{"compound": "Sc3As2S", "space_group": "P-3m1", "system": "(10-10) surface, 6.5 Å film", "method": "r2SCAN", "D(E) averaged from about 0.2 eV below to about 0.2 eV above EF [states/eV per atom]": 0.880}
{"compound": "Ni2Ag2In5Bi", "space_group": "P3m1", "system": "(11-20) surface, 6.8 Å film", "method": "LDA", "D(E) averaged from about 0.2 eV below to about 0.2 eV above EF [states/eV per atom]": 0.450}
{"compound": "(110) AlFe2Mo surface", "space_group": "Fm-3m", "system": "film thickness 10.2 Å", "method": "PBEsol+SOC", "remark": "not the ground state", "D(E) averaged from about 0.2 eV below to about 0.2 eV above EF [states/eV per atom]": 0.757, "largest on-site spin moment [μ_B]": 0.720, "maximum absolute local orbital moment [μ_B]": 0.029}
{"compound": "(110) PtRhW surface", "space_group": "I4mm", "system": "film thickness 3.9 Å", "method": "PBEsol", "remark": "doubtful", "D(E) averaged from about 0.2 eV below to about 0.2 eV above EF [states/eV per atom]": 1.003}
{"compound": "(010) CuNiYLa surface", "space_group": "Amm2", "system": "film thickness 11.3 Å", "method": "LDA", "D(E) averaged from about 0.2 eV below to about 0.2 eV above EF [states/eV per atom]": 0.840}
{"compound": "(10-10) SnAuSc surface", "space_group": "P6_3mc", "system": "film thickness 15.7 Å", "method": "PBEsol", "D(E) averaged from about 0.2 eV below to about 0.2 eV above EF [states/eV per atom]": 0.415}
{"compound": "TiSe (titanium monoselenide)", "space_group": "P-6m2", "system": "(11-20) surface plane, film thickness 8.4 Å", "method": "HSE06", "D(E) averaged from about 0.2 eV below to about 0.2 eV above EF [states/eV per atom]": 0.322}
{"compound": "BaRuIrAs2", "system": "(100) film, about 8 Å thick", "method": "LDA", "D(E) averaged from about 0.2 eV below to about 0.2 eV above EF [states/eV per atom]": 0.645}
{"compound": "(010) V3B4 surface", "space_group": "Immm", "system": "film thickness 7.5 Å", "method": "HSE06", "D(E) averaged from about 0.2 eV below to about 0.2 eV above EF [states/eV per atom]": 0.358}
{"compound": "(110) ZnTaTi2 surface", "space_group": "P4/mmm", "system": "film thickness 9.1 Å", "method": "AM05", "remark": "doubtful: the cells may differ in a second way, such as a distortion that only some of them made, so their differences needn't come from the stated change", "D(E) averaged from about 0.2 eV below to about 0.2 eV above EF [states/eV per atom]": 1.405}
{"compound": "(100) CrMo4V8 surface", "space_group": "C2/m", "system": "film thickness 8.5 Å", "method": "HSE03", "D(E) averaged from about 0.2 eV below to about 0.2 eV above EF [states/eV per atom]": 0.731}
{"compound": "(101) Bi4PdRh surface", "space_group": "P4/mmm", "system": "film thickness 15.4 Å", "method": "LDA", "D(E) averaged from about 0.2 eV below to about 0.2 eV above EF [states/eV per atom]": 0.594}
{"compound": "Y5Ag", "space_group": "P4/mmm", "method": "PBEsol", "D(E) averaged from about 0.2 eV below to about 0.2 eV above EF [states/eV per atom]": 1.442, "Hill-averaged shear modulus GH [GPa]": 25.30, "E_VRH [GPa]": 64.47, "stiffness matrix element C11 [GPa]": 82.14, "stiffness matrix element C12 [GPa]": 23.73, "stiffness matrix element C13 [GPa]": 37.66}
{"compound": "CoTiGeSi", "space_group": "Pmn2_1", "method": "r2SCAN+rVV10", "D(E) averaged from about 0.2 eV below to about 0.2 eV above EF [states/eV per atom]": 0.514}
{"compound": "(100) PdMnSrAs2 surface", "space_group": "I-4m2", "system": "film thickness 4.2 Å", "method": "r2SCAN", "D(E) averaged from about 0.2 eV below to about 0.2 eV above EF [states/eV per atom]": 0.391, "spin polarisation in the vicinity of the Fermi level [%]": -21.19, "largest on-site spin moment [μ_B]": 3.972}
{"compound": "(11-20) ZrYB4 surface", "space_group": "P6/mmm", "system": "film thickness 6.4 Å", "method": "HSEsol", "D(E) averaged from about 0.2 eV below to about 0.2 eV above EF [states/eV per atom]": 0.384}